DFT results

Q: What does r²SCAN give for titanium-doped Hf0.5Zr0.5O2 in the polar Pca2_1 phase, Ti on 12.5% of cation sites (σ = 0, single SQS configuration, Hf14Zr14Ti4O64) (remark: not checked against measurements)?
A: The a-axis lattice constant is 5.266 angstrom, the lattice constant b is 5.009 angstrom and the c-axis length is 5.054 angstrom.

Q: What does r2SCAN-D4//PBE0-D3(BJ) give for the gas-phase reaction SiH(CH3)3 → SiH(CH3)2 + CH3 (remark: not checked against measurements)?
A: The enthalpy change for the reaction at 298 K is 352.7 kJ/mol.

Task: estimate the rev-vdW-DF2 result for CH2C(CH2)NH on Si-terminated CoSi2(111).
Answer: shortest C-Si distance (adsorbate C, surface Si) 1.95 angstrom, shortest N-Si distance (adsorbate N, surface Si) 1.82 angstrom, shortest N-Co distance (adsorbate N, surface Co) 2.09 angstrom, d_max(C-H) within the adsorbate 1.10 angstrom, maximum C-C bond length within the adsorbate 1.48 angstrom and C–N bond length in the adsorbate 1.45 angstrom

Q: What does a collision-limit estimate on r2SCAN-D4//PBE0-D3(BJ) with Lindemann falloff give for the gas-phase reaction WO2Cl → WOCl + O (remark: not checked against measurements)?
A: The log10 of the upper-bound rate coefficient in s⁻¹ (300 °C, 100 Pa N2 buffer gas) is -49.3.

Task: estimate the ωB97M(2)//PBE0-D3(BJ) result for the gas-phase reaction BiBr3 + NH3 → BiBr2(NH2) + HBr (remark: not checked against measurements).
Answer: ΔH(298 K) of reaction 100.5 kJ/mol

Q: What does harmonic transition-state theory on rev-vdW-DF2 give for SiH3N(CH3)2* dissociation to N(CH3)2* and SiH3* on the silicon-terminated (021) surface of C49-phase TiSi2 (a < c < b setting) (remark: this method missed its lab check on barriers; the surface itself rearranges; the barrier may be too low, as DFT didn't follow the whole path)?
A: The log10 of the forward rate constant in s⁻¹ at 200 °C is 7.5, the log10 of the forward rate constant in s⁻¹ at 300 °C is 8.5, the log10 of the forward rate constant in s⁻¹ at 400 °C is 9.3, the log10 of the reverse rate constant in s⁻¹ at 300 °C, per site at unit coverages is 2.6 and the base-10 logarithm of the reactive sticking coefficient at 300 °C is -0.1.

Q: What does ωB97M-V/SMD//B3LYP-D4 give for the second transition state for Si-N bond cleavage in the silicon nitride cluster model Si(NH2)3-NHSiH3 by HF in water (3 further explicit waters, etchant at 1 mol/L, associative path; at this point: H transfer)?
A: The bond order (Wiberg) of the Si–N linkage to the departing fragment is 0.54, the IAO-derived charge of the silicon center is 1.77 e and the leaving N atom charge (IAO) is -1.02 e.

Q: What does optB88-vdW//rev-vdW-DF2 give for the reaction Ni(CH2CHCH2)(Cp)* → Ni(Cp)* + CH2CHCH2* on Ni/Si-terminated NiSi(111) (remark: the same calculation in rev-vdW-DF2 missed its lab check)?
A: The barrier height from the adsorbed reactant to the transition state is 0.48 eV and the saddle-point energy with respect to the gaseous reactant is -1.56 eV.

Q: What does PW6B95-D3(BJ)//ωB97X-D3(BJ) give for the gas-phase reaction between IrH(CO)4 and atomic H yielding Ir(CO)4 and H2 by abstraction (remark: the same calculation in ωB97M-V missed its lab check on transition metals' reaction enthalpies; strong spin-orbit coupling is left out)?
A: The molar reaction enthalpy ΔrH at T = 298 K is -137.4 kJ/mol.

Q: What does DD-PBE0 on HSE06 geometries give for a carbon-on-silicon substitution next to hydrogen in an interstitial position (C_Si–H_i) in beta-silicon nitride (charge 0, spin 1/2, about Cs symmetry, nucleus: C with 3 N at 1.44 to 1.47 Å, part of the defect and with the most spin) (remark: this charge is never the stable one)?
A: The ¹³C isotropic hyperfine parameter a_iso is 244 MHz, the ¹³C anisotropic hyperfine parameter b (A∥ = a + 2b) is 71.0 MHz and the net unpaired spin inside the atomic Voronoi polyhedron is 0.616 electrons.

Task: estimate the PBE0-D3(BJ)/SMD//B3LYP-D4 with no outer waters result for the aqueous conversion of [Cu(C3H2O4)(H2O)3] (square pyramidal, doublet, ligand bound by 2 carboxyl O) to [Cu(C3H2O4)(H2O)2] (square planar, doublet, ligand bound by 2 carboxyl O) (balanced by liquid water; ligand, in any protonation state: malonate) (remark: not checked against measurements).
Answer: standard Gibbs energy change (ΔG°, 25 °C) 2.7 kJ/mol

Task: estimate the r2SCAN+rVV10 result for polar orthorhombic ZrO2 (space group Pca2_1) with 12.5% of the cations replaced by Al and 6.25% of the anions replaced by F (σ = 0, single SQS configuration, Zr28Al4O60F4) (remark: the polar phase is strongly distorted; a more distorted form of the stress-free polar phase is lower).
Answer: average Bader charge of Al 2.60 e, average Bader charge of Zr 2.69 e, average Bader charge of O -1.37 e and average Bader charge of F -0.86 e